First-principles data

Crystal, Space group, Case, Theory, Result
RhCuTe4, P2/m, -0.8% uniaxial strain along [100], HSEsol, DOS near EF (about ±0.2 eV) 0.252 states/eV per atom
O2W, Fm-3m, +0.5% isotropic strain within the (001) plane, HSE06, DOS near EF (about ±0.2 eV) 0.578 states/eV per atom; avg. Fermi velocity vF 2.125 10⁵ m/s; energy relative to the unstrained structure -31.60 meV per atom; average in-plane stress (tensile positive) -12.03 GPa
AlSi2Zr6, P-62m, -, r2SCAN, DOS near EF (about ±0.2 eV) 1.007 states/eV per atom
NiCuGaAl, F-43m, -, GAM, DOS near EF (about ±0.2 eV) 0.233 states/eV per atom; avg. Fermi velocity vF 10.41 10⁵ m/s; arithmetic mean of the Voigt and Reuss shear moduli 65.00 GPa; E_Hill 167.7 GPa; C11 164.3 GPa; C12 117.2 GPa